- Ba₂SrCaC₄O₁₂ (space group Pm, monoclinic): HSE06 calculated band gap 6.49 eV
- PbInFeF$_{6}$ (space group P3m1): HSE06 (remark: without LO-TO splitting) highest zone-center phonon 530 cm-1
- Ga$_{2}$AlP$_{3}$ (space group Cmc2$_{1}$): revTPSS calculated smallest direct gap 1.818 eV
- Zr$_{3}$HfCN$_{3}$ (space group I4mm): r2SCAN resistivity from phonons at 300 K (in the basal plane) 12.36 μΩ cm, resistivity from phonons at 300 K (along c) 26.13 μΩ cm, electron-phonon coupling constant λ 0.538, electrons' mean free path at 300 K 7.275 nm
- Hf$_{4}$Ge$_{4}$SeS$_{3}$ (space group I4mm): HSE06 volume 17.7 Å³/atom
- Pb$_{3}$SnS$_{2}$Se$_{2}$ (space group Cmmm): rev-vdW-DF2 formation energy -0.62 eV/atom
- TlSnI3 (space group R-3): HSE06 (remark: without LO-TO splitting) highest zone-center phonon 125 cm-1
- Zr2Pt2GaSb (space group I-42d), +2.4% uniaxial strain along [110]: AM05 calculated smallest direct gap 0.954 eV
- Pb$_{3}$HgSnS$_{5}$ (space group R3m): LC-ωPBE calculated smallest direct gap 4.482 eV
- Na$_{2}$Be$_{2}$PAs (space group P$\bar{6}$m2): PBEsol lowest optical phonon at the zone centre (negative if imaginary) 82.14 cm⁻¹, mean electronic relative permittivity 7.941, mean lattice thermal conductivity at 300 K 9.045 W/(m K), lattice thermal conductivity across the c axis at 300 K 12.68 W/(m K), lattice thermal conductivity along the c axis at 300 K 1.776 W/(m K), mean lattice thermal conductivity at 300 K with a single isotope of each element 9.045 W/(m K)
- NiYScSiO6 (space group R3): LDA calculated band gap 1.24 eV
- Nb$_{8}$Ni$_{3}$Ru (space group C2/m), -1% biaxial strain in the (001) plane: r2SCAN lowest optical phonon at the zone centre (negative if imaginary) 88.31 cm⁻¹